First-principles data

* tetragonal Fe<sub>5</sub>Ga<sub>2</sub>Si (I4/mmm, #139), +1.5% biaxial strain in the (001) plane: DFT (PBEsol) E<sub>strained</sub> − E<sub>unstrained</sub> 5.261 meV/atom, mean in-plane stress (negative in compression) 5.204 GPa
* Ti<sub>4</sub>AlN<sub>3</sub> MAX phase, +2.4% biaxial strain in the (0001) plane: DFT (PBEsol) E<sub>strained</sub> − E<sub>unstrained</sub> 17.61 meV/atom, mean in-plane stress (negative in compression) 10.25 GPa
* rhombohedral In<sub>4</sub>AlN<sub>4</sub>As (R3m, #160), +2.4% uniaxial strain along [0001], other dimensions held: DFT (PBEsol) (remark: doubtful) E<sub>strained</sub> − E<sub>unstrained</sub> 4.482 meV/atom
* trigonal ordered SnS<sub>1.2</sub>Te<sub>0.8</sub> (P3m1, #156), -0.8% biaxial strain in the (0001) plane: r2SCAN+D3(BJ) (remark: doubtful) E<sub>strained</sub> − E<sub>unstrained</sub> 1.237 meV/atom
* La4NiPt3Sn2 (Cm), +1% biaxial strain in the (010) plane: SevenNet-l3i5 (machine-learned potential) (remark: doubtful: it relaxed to a cell whose proportions differ from the given one's by over 8%) E<sub>strained</sub> − E<sub>unstrained</sub> 1.267 meV/atom, mean in-plane stress (negative in compression) 0.835 GPa
* trigonal MgZn<sub>2</sub>O<sub>3</sub> (P3m1, #156), +1.2% uniaxial strain along [11-20]: SevenNet-l3i5+D3(BJ) (machine-learned potential) E<sub>strained</sub> − E<sub>unstrained</sub> 0.585 meV/atom, uniaxial tensile stress (negative in compression) 1.290 GPa
* orthorhombic Nb<sub>3</sub>VO<sub>8</sub> (Pmmm, #47), -1.6% uniaxial strain along [100]: DFT (PBEsol) (remark: doubtful) E<sub>strained</sub> − E<sub>unstrained</sub> 1.853 meV/atom, uniaxial tensile stress (negative in compression) -3.501 GPa
* monoclinic In<sub>4</sub>AlGa<sub>5</sub>As<sub>8</sub>Bi<sub>2</sub> (C2, #5), +1.5% shear strain between [010] and [100]: DFT (r2SCAN) E<sub>strained</sub> − E<sub>unstrained</sub> 0.778 meV/atom, shear stress σ<sub>s</sub> 0.620 GPa
* orthorhombic SrTaNO<sub>2</sub> (Ima2, #46), -4.5% biaxial strain in the (001) plane: DFT (PBEsol) E<sub>strained</sub> − E<sub>unstrained</sub> 71.94 meV/atom, mean in-plane stress (negative in compression) -17.84 GPa
* rhombohedral GaIn<sub>3</sub>AlN<sub>5</sub> (R3m, #160), -1.5% uniaxial strain along [11-20]: r2SCAN+D4 E<sub>strained</sub> − E<sub>unstrained</sub> 1.861 meV/atom, uniaxial tensile stress (negative in compression) -2.958 GPa
* monoclinic Pb<sub>4</sub>SSe<sub>2</sub>Te (C2/m, #12), +1.5% biaxial strain in the (001) plane, other dimensions held: GFN1-xTB (tight binding) E<sub>strained</sub> − E<sub>unstrained</sub> 9.133 meV/atom, mean in-plane stress (negative in compression) 3.628 GPa
* K2BaIrO5 (Immm), +0.5% biaxial strain in the (001) plane: MACE-MPA-0 (machine-learned potential) E<sub>strained</sub> − E<sub>unstrained</sub> 0.405 meV/atom, mean in-plane stress (negative in compression) 0.761 GPa